Q: What does transition-state theory on PBE0-D3(BJ) give for the gas-phase reaction SiH3(NEtMe) → SiH3(NHMe) + C2H4 (remark: not checked against measurements)?
A: The log10 of the high-pressure-limit rate constant in s⁻¹ at 200 °C is -18.3, the log10 of the high-pressure-limit rate constant in s⁻¹ at 300 °C is -12.8 and the log10 of the high-pressure-limit rate constant in s⁻¹ at 400 °C is -8.9.

Q: What does transition-state theory on CCSD(T)//PBE0-D3(BJ) give for the gas-phase reaction La(vinyl)3 → LaH(vinyl)2 + C2H2 (remark: not checked against measurements; the saddle lies below the separated products)?
A: The log10 of the high-pressure-limit rate constant in s⁻¹ at 200 °C is -4.0, the log10 of the high-pressure-limit rate constant in s⁻¹ at 300 °C is -0.7 and the log10 of the high-pressure-limit rate constant in s⁻¹ at 400 °C is 1.5.

Task: estimate the transition-state theory on CCSD(T)//PBE0-D3(BJ) result for the gas-phase reaction In(tBu)Cl2 → InHCl2 + Me2C=CH2 (remark: not checked against measurements).
Answer: log10 of the high-pressure-limit rate constant in s⁻¹ at 200 °C -11.3, log10 of the high-pressure-limit rate constant in s⁻¹ at 300 °C -7.1 and log10 of the high-pressure-limit rate constant in s⁻¹ at 400 °C -4.1

Task: estimate the transition-state theory on ωB97M-V//PBE0-D3(BJ) result for the gas-phase reaction GaH2(NEt2) → GaH3 + EtN=CHMe (remark: not checked against measurements).
Answer: log10 of the high-pressure-limit rate constant in s⁻¹ at 200 °C -2.6, log10 of the high-pressure-limit rate constant in s⁻¹ at 300 °C 0.2 and log10 of the high-pressure-limit rate constant in s⁻¹ at 400 °C 2.2

Task: estimate the transition-state theory on CCSD(T)//PBE0-D3(BJ) result for the gas-phase reaction BCl2(OEt) → BHCl2 + MeCHO (remark: not checked against measurements).
Answer: log10 of the high-pressure-limit rate constant in s⁻¹ at 200 °C -14.0, log10 of the high-pressure-limit rate constant in s⁻¹ at 300 °C -9.2 and log10 of the high-pressure-limit rate constant in s⁻¹ at 400 °C -5.8

Task: estimate the transition-state theory on PBE0-D3(BJ) result for the gas-phase reaction Hf(tBu)4 → HfH(tBu)3 + Me2C=CH2 (remark: not checked against measurements).
Answer: log10 of the high-pressure-limit rate constant in s⁻¹ at 200 °C -4.4, log10 of the high-pressure-limit rate constant in s⁻¹ at 300 °C -1.3 and log10 of the high-pressure-limit rate constant in s⁻¹ at 400 °C 0.9

Task: estimate the transition-state theory on r²SCAN-D4//PBE0-D3(BJ) result for the gas-phase reaction Ag(NEt2) → AgH + EtN=CHMe (remark: not checked against measurements).
Answer: log10 of the high-pressure-limit rate constant in s⁻¹ at 200 °C -3.2, log10 of the high-pressure-limit rate constant in s⁻¹ at 300 °C -0.3 and log10 of the high-pressure-limit rate constant in s⁻¹ at 400 °C 1.8

Task: estimate the transition-state theory on ωB97M-V//PBE0-D3(BJ) result for the gas-phase reaction V(OiPr)4 → V(OH)(OiPr)3 + propene (remark: not checked against measurements).
Answer: log10 of the high-pressure-limit rate constant in s⁻¹ at 200 °C -13.5, log10 of the high-pressure-limit rate constant in s⁻¹ at 300 °C -8.6 and log10 of the high-pressure-limit rate constant in s⁻¹ at 400 °C -5.2

Q: What does transition-state theory on PBE0-D3(BJ) give for the gas-phase reaction Se(NiPr2)2 → SeH(NiPr2) + iPrN=CMe2 (remark: not checked against measurements)?
A: The log10 of the high-pressure-limit rate constant in s⁻¹ at 200 °C is -4.2, the log10 of the high-pressure-limit rate constant in s⁻¹ at 300 °C is -1.1 and the log10 of the high-pressure-limit rate constant in s⁻¹ at 400 °C is 1.1.

Task: estimate the transition-state theory on CCSD(T)//PBE0-D3(BJ) result for the gas-phase reaction BMe2(nBu) → BHMe2 + C4H8 (C4H8: 1-butene) (remark: not checked against measurements).
Answer: log10 of the high-pressure-limit rate constant in s⁻¹ at 200 °C -2.5, log10 of the high-pressure-limit rate constant in s⁻¹ at 300 °C 0.1 and log10 of the high-pressure-limit rate constant in s⁻¹ at 400 °C 2.0

Task: estimate the transition-state theory on CCSD(T)//ωB97M-V result for the gas-phase reaction Zr(NMe2)3(StBu) → Zr(NMe2)3(SH) + Me2C=CH2 (remark: not checked against measurements).
Answer: log10 of the high-pressure-limit rate constant in s⁻¹ at 200 °C -12.3, log10 of the high-pressure-limit rate constant in s⁻¹ at 300 °C -7.7 and log10 of the high-pressure-limit rate constant in s⁻¹ at 400 °C -4.4

Q: What does transition-state theory on ωB97M(2)//PBE0-D3(BJ) give for the gas-phase reaction AsH2(NCO) → AsH + HNCO (remark: not checked against measurements; the products need a change of spin)?
A: The log10 of the high-pressure-limit rate constant in s⁻¹ at 200 °C is -11.0, the log10 of the high-pressure-limit rate constant in s⁻¹ at 300 °C is -6.7 and the log10 of the high-pressure-limit rate constant in s⁻¹ at 400 °C is -3.6.

Task: estimate the transition-state theory on r²SCAN-D4//PBE0-D3(BJ) result for the gas-phase reaction BCl2(NEtMe) → BHCl2 + MeN=CHMe (remark: not checked against measurements).
Answer: log10 of the high-pressure-limit rate constant in s⁻¹ at 200 °C -12.7, log10 of the high-pressure-limit rate constant in s⁻¹ at 300 °C -8.2 and log10 of the high-pressure-limit rate constant in s⁻¹ at 400 °C -5.0

Q: What does transition-state theory on PBE0-D3(BJ) give for the gas-phase reaction SbH2(OiPr) → SbH + iPrOH (remark: not checked against measurements; the products need a change of spin)?
A: The log10 of the high-pressure-limit rate constant in s⁻¹ at 200 °C is -7.3, the log10 of the high-pressure-limit rate constant in s⁻¹ at 300 °C is -3.7 and the log10 of the high-pressure-limit rate constant in s⁻¹ at 400 °C is -1.2.

Q: What does transition-state theory on PBE0-D3(BJ) give for the gas-phase reaction Si(nPr)F3 → SiHF3 + propene (remark: not checked against measurements)?
A: The log10 of the high-pressure-limit rate constant in s⁻¹ at 200 °C is -22.6, the log10 of the high-pressure-limit rate constant in s⁻¹ at 300 °C is -16.3 and the log10 of the high-pressure-limit rate constant in s⁻¹ at 400 °C is -11.9.

Task: estimate the transition-state theory on ωB97M(2)//PBE0-D3(BJ) result for the gas-phase reaction BCl2(NEt2) → BCl2(NHEt) + C2H4 (remark: not checked against measurements).
Answer: log10 of the high-pressure-limit rate constant in s⁻¹ at 200 °C -24.5, log10 of the high-pressure-limit rate constant in s⁻¹ at 300 °C -17.7 and log10 of the high-pressure-limit rate constant in s⁻¹ at 400 °C -12.9

Task: estimate the transition-state theory on ωB97M(2)//PBE0-D3(BJ) result for the gas-phase reaction GeH3(OEt) → GeH3(OH) + C2H4 (remark: not checked against measurements).
Answer: log10 of the high-pressure-limit rate constant in s⁻¹ at 200 °C -15.6, log10 of the high-pressure-limit rate constant in s⁻¹ at 300 °C -10.5 and log10 of the high-pressure-limit rate constant in s⁻¹ at 400 °C -6.8

Q: What does transition-state theory on ωB97M(2)//PBE0-D3(BJ) give for the gas-phase reaction Te(NiPr2)2 → Te(NHiPr)(NiPr2) + propene (remark: not checked against measurements)?
A: The log10 of the high-pressure-limit rate constant in s⁻¹ at 200 °C is -16.6, the log10 of the high-pressure-limit rate constant in s⁻¹ at 300 °C is -11.4 and the log10 of the high-pressure-limit rate constant in s⁻¹ at 400 °C is -7.7.

Task: estimate the transition-state theory on r²SCAN-D4//PBE0-D3(BJ) result for the gas-phase reaction Ti(C5Me5)Et3 → Ti(C5Me5)HEt2 + C2H4 (remark: not checked against measurements).
Answer: log10 of the high-pressure-limit rate constant in s⁻¹ at 200 °C -2.6, log10 of the high-pressure-limit rate constant in s⁻¹ at 300 °C 0.1 and log10 of the high-pressure-limit rate constant in s⁻¹ at 400 °C 2.0

Q: What does transition-state theory on ωB97M(2)//PBE0-D3(BJ) give for the gas-phase reaction ZnEtCl → ZnHCl + C2H4 (remark: not checked against measurements)?
A: The log10 of the high-pressure-limit rate constant in s⁻¹ at 200 °C is -11.7, the log10 of the high-pressure-limit rate constant in s⁻¹ at 300 °C is -7.4 and the log10 of the high-pressure-limit rate constant in s⁻¹ at 400 °C is -4.3.

Q: What does transition-state theory on PBE0-D3(BJ) give for the gas-phase reaction Hf(NMe2)3(OtBu) → Hf(NMe2)3(OH) + Me2C=CH2 (remark: not checked against measurements)?
A: The log10 of the high-pressure-limit rate constant in s⁻¹ at 200 °C is -14.5, the log10 of the high-pressure-limit rate constant in s⁻¹ at 300 °C is -9.5 and the log10 of the high-pressure-limit rate constant in s⁻¹ at 400 °C is -6.1.

Q: What does transition-state theory on ωB97M(2)//PBE0-D3(BJ) give for the gas-phase reaction SiCl3(NMe2) → SiHCl3 + MeN=CH2 (remark: not checked against measurements)?
A: The log10 of the high-pressure-limit rate constant in s⁻¹ at 200 °C is -22.9, the log10 of the high-pressure-limit rate constant in s⁻¹ at 300 °C is -16.6 and the log10 of the high-pressure-limit rate constant in s⁻¹ at 400 °C is -12.2.

Task: estimate the transition-state theory on PBE0-D3(BJ) result for the gas-phase reaction Zr(tBu)Cl3 → ZrHCl3 + Me2C=CH2 (remark: not checked against measurements; the saddle lies below the separated products).
Answer: log10 of the high-pressure-limit rate constant in s⁻¹ at 200 °C -0.4, log10 of the high-pressure-limit rate constant in s⁻¹ at 300 °C 2.1 and log10 of the high-pressure-limit rate constant in s⁻¹ at 400 °C 3.8

Q: What does transition-state theory on r²SCAN-D4//PBE0-D3(BJ) give for the gas-phase reaction ZnH(NEtMe) → ZnH2 + MeN=CHMe (remark: not checked against measurements)?
A: The log10 of the high-pressure-limit rate constant in s⁻¹ at 200 °C is -3.4, the log10 of the high-pressure-limit rate constant in s⁻¹ at 300 °C is -0.4 and the log10 of the high-pressure-limit rate constant in s⁻¹ at 400 °C is 1.7.

Q: What does transition-state theory on r²SCAN-D4//PBE0-D3(BJ) give for the gas-phase reaction TaH(OMe)4 → Ta(OMe)3 + MeOH (remark: not checked against measurements; the saddle lies below the separated products)?
A: The log10 of the high-pressure-limit rate constant in s⁻¹ at 200 °C is -12.2, the log10 of the high-pressure-limit rate constant in s⁻¹ at 300 °C is -7.7 and the log10 of the high-pressure-limit rate constant in s⁻¹ at 400 °C is -4.5.

Q: What does transition-state theory on PBE0-D3(BJ) give for the gas-phase reaction AsH2(OiPr) → AsH3 + Me2CO (remark: not checked against measurements)?
A: The log10 of the high-pressure-limit rate constant in s⁻¹ at 200 °C is -15.4, the log10 of the high-pressure-limit rate constant in s⁻¹ at 300 °C is -10.4 and the log10 of the high-pressure-limit rate constant in s⁻¹ at 400 °C is -6.9.

Task: estimate the transition-state theory on ωB97M-V//PBE0-D3(BJ) result for the gas-phase reaction Ag(NEtMe) → AgH + MeN=CHMe (remark: not checked against measurements).
Answer: log10 of the high-pressure-limit rate constant in s⁻¹ at 200 °C -2.0, log10 of the high-pressure-limit rate constant in s⁻¹ at 300 °C 0.7 and log10 of the high-pressure-limit rate constant in s⁻¹ at 400 °C 2.6

Task: estimate the transition-state theory on ωB97M-V//PBE0-D3(BJ) result for the gas-phase reaction Hf(NEt2)(OMe)3 → HfH(OMe)3 + EtN=CHMe (remark: not checked against measurements; the saddle lies below the separated products).
Answer: log10 of the high-pressure-limit rate constant in s⁻¹ at 200 °C -5.7, log10 of the high-pressure-limit rate constant in s⁻¹ at 300 °C -2.4 and log10 of the high-pressure-limit rate constant in s⁻¹ at 400 °C -0.1

Task: estimate the transition-state theory on PBE0-D3(BJ) result for the gas-phase reaction HfCp2(OtBu)2 → HfCp2(OH)(OtBu) + Me2C=CH2 (remark: not checked against measurements).
Answer: log10 of the high-pressure-limit rate constant in s⁻¹ at 200 °C -14.1, log10 of the high-pressure-limit rate constant in s⁻¹ at 300 °C -9.2 and log10 of the high-pressure-limit rate constant in s⁻¹ at 400 °C -5.8

Q: What does transition-state theory on ωB97M-V//PBE0-D3(BJ) give for the gas-phase reaction ZnMe(OtBu) → ZnMe(OH) + Me2C=CH2 (remark: not checked against measurements)?
A: The log10 of the high-pressure-limit rate constant in s⁻¹ at 200 °C is -14.4, the log10 of the high-pressure-limit rate constant in s⁻¹ at 300 °C is -9.5 and the log10 of the high-pressure-limit rate constant in s⁻¹ at 400 °C is -6.0.

Task: estimate the transition-state theory on r²SCAN-D4//PBE0-D3(BJ) result for the gas-phase reaction Nb(NtBu)(NMe2)3 → Nb(NtBu)H(NMe2)2 + MeN=CH2 (remark: not checked against measurements; the saddle lies below the separated products).
Answer: log10 of the high-pressure-limit rate constant in s⁻¹ at 200 °C -6.6, log10 of the high-pressure-limit rate constant in s⁻¹ at 300 °C -3.1 and log10 of the high-pressure-limit rate constant in s⁻¹ at 400 °C -0.6

Q: What does transition-state theory on ωB97M-V//PBE0-D3(BJ) give for the gas-phase reaction ZrCp2(NMe2)2 → ZrCp2H(NMe2) + MeN=CH2 (remark: not checked against measurements)?
A: The log10 of the high-pressure-limit rate constant in s⁻¹ at 200 °C is -9.3, the log10 of the high-pressure-limit rate constant in s⁻¹ at 300 °C is -5.4 and the log10 of the high-pressure-limit rate constant in s⁻¹ at 400 °C is -2.7.